Computed values

1. an O vacancy with added 2 H near the interface of SiO2 on Si(001) (model 2), 1.4 Å into the amorphous SiO2 from interface 1: HISS (remark: one site in one model; shallow levels aren't counted) stable defect charge state q from VBM to CBM of Si 0.00 e
2. V_O–2F complex near the Si4O5N2/Si(001) interface, 0.6 Å into the amorphous Si4O5N2 from interface 1: HSE (remark: one site in one model; shallow levels aren't counted; its depth differs with its charge) stable defect charge state q from VBM to CBM of Si 0.00 e
3. interstitial O near the interface of HfO2/SiO2 on Si(110), 0.4 Å into the Si from interface 1, the upper (110) face of Si against SiO2, bonded to 2 Si at charge 0: TASK (remark: one site in one model; shallow levels aren't counted) stable defect charge state q from VBM to CBM of Si 0.00 e
4. interstitial O near the interface of Hf0.5Zr0.5O2/SiO2 on Si(001), 4.6 Å into the amorphous Hf0.5Zr0.5O2 from interface 3, the second interface of SiO2 with Hf0.5Zr0.5O2, bonded to 1 Hf + 2 Zr at charge -2: r²SCAN (remark: one site in one model; shallow levels aren't counted) stable defect charge state q from VBM to CBM of Si -2 e
5. undercoordinated Si site (one dangling bond, three bonds to Si) occupied by Sb instead of Si near the interface between a film of HfO2 and its Si(001) substrate, 0.6 Å into the Si from interface 1, the upper (001) face of Si against HfO2: HSE (remark: one site in one model; shallow levels aren't counted) stable defect charge state q from VBM to CBM of Si 0.00 e
6. interstitial H in the Si2N2O/Si(001) interface region, 0.4 Å into the amorphous Si2N2O from interface 2, bonded to 1 N at charge +1, bonded to 1 N at charge -1: HISS (remark: one site in one model; shallow levels aren't counted) stable defect charge state q from VBM to CBM of Si 1 e